Simulation summary

1. Ir₅Ca₂B₄ (Fmmm): r2SCAN unscreened free-electron (Drude) plasma energy 3.51 eV, minimum Drude plasma frequency over polarization directions 3.09 eV, lowest plasmon excitation energy 11.09 eV, total solar absorptance of an opaque surface 51 %, luminous transmittance T_lum for a 10 nm thin film 25 %, spectral width of the indefinite-permittivity range 0.00 eV
2. FeCo₃S₄ (P4̄3m): r2SCAN unscreened free-electron (Drude) plasma energy 1.93 eV, lowest plasmon excitation energy 20.36 eV, total solar absorptance of an opaque surface 66 %, luminous transmittance T_lum for a 10 nm thin film 43 %, average interband contribution to Im(ε) in the 800–2500 nm range 6.6
3. Zn₅AuNi₆ (P2/m): r2SCAN unscreened free-electron (Drude) plasma energy 5.23 eV, minimum Drude plasma frequency over polarization directions 4.47 eV, lowest plasmon excitation energy 11.58 eV, −ε1/ε2 at 633 nm 0.48, total solar absorptance of an opaque surface 38 %, luminous transmittance T_lum for a 10 nm thin film 33 %
4. Zn₁₀MgCa (Pmmm): r2SCAN unscreened free-electron (Drude) plasma energy 5.94 eV, minimum Drude plasma frequency over polarization directions 5.41 eV, lowest plasmon excitation energy 11.71 eV, −ε1/ε2 at 633 nm 0.38, total solar absorptance of an opaque surface 27 %, luminous transmittance T_lum for a 10 nm thin film 16 %
5. Ni₂ZrMg (P4/mmm): r2SCAN unscreened free-electron (Drude) plasma energy 5.51 eV, minimum Drude plasma frequency over polarization directions 5.42 eV, lowest plasmon excitation energy 13.66 eV, total solar absorptance of an opaque surface 42 %, luminous transmittance T_lum for a 10 nm thin film 33 %, spectral width of the indefinite-permittivity range 0.00 eV
6. InZn₅ (C2/m): r2SCAN unscreened free-electron (Drude) plasma energy 8.32 eV, minimum Drude plasma frequency over polarization directions 7.30 eV, lowest plasmon excitation energy 11.75 eV, −ε1/ε2 at 633 nm 0.68, total solar absorptance of an opaque surface 20 %, luminous transmittance T_lum for a 10 nm thin film 11 %
7. NbCo2Ir (P4/mmm): r2SCAN unscreened free-electron (Drude) plasma energy 4.59 eV, lowest plasmon excitation energy 15.10 eV, total solar absorptance of an opaque surface 37 %, luminous transmittance T_lum for a 10 nm thin film 7 %, spectral width of the indefinite-permittivity range 0.00 eV, average interband contribution to Im(ε) in the 800–2500 nm range 30
8. VCrMnIr (F-43m): r2SCAN unscreened free-electron (Drude) plasma energy 3.27 eV, lowest plasmon excitation energy 14.28 eV, total solar absorptance of an opaque surface 44 %, luminous transmittance T_lum for a 10 nm thin film 13 %, average interband contribution to Im(ε) in the 800–2500 nm range 27
9. Pt₅Si (C2/m): r2SCAN unscreened free-electron (Drude) plasma energy 4.18 eV, minimum Drude plasma frequency over polarization directions 3.95 eV, lowest plasmon excitation energy 19.95 eV, −ε1/ε2 at 633 nm 0.43, total solar absorptance of an opaque surface 34 %, luminous transmittance T_lum for a 10 nm thin film 21 %
10. Al₃Au₄La₂Ge (P4̄m2): r2SCAN unscreened free-electron (Drude) plasma energy 4.79 eV, minimum Drude plasma frequency over polarization directions 3.24 eV, lowest plasmon excitation energy 12.20 eV, −ε1/ε2 at 633 nm 0.09, total solar absorptance of an opaque surface 39 %, luminous transmittance T_lum for a 10 nm thin film 26 %
11. Cr₂LaSi₂C (P4/mmm): r2SCAN unscreened free-electron (Drude) plasma energy 2.19 eV, minimum Drude plasma frequency over polarization directions 2.09 eV, lowest plasmon excitation energy 16.09 eV, total solar absorptance of an opaque surface 48 %, luminous transmittance T_lum for a 10 nm thin film 25 %, spectral width of the indefinite-permittivity range 0.00 eV
12. ZnPd₅Ca₆ (Immm): r2SCAN unscreened free-electron (Drude) plasma energy 4.80 eV, minimum Drude plasma frequency over polarization directions 4.71 eV, lowest plasmon excitation energy 9.71 eV, −ε1/ε2 at 633 nm 1.4, total solar absorptance of an opaque surface 30 %, luminous transmittance T_lum for a 10 nm thin film 47 %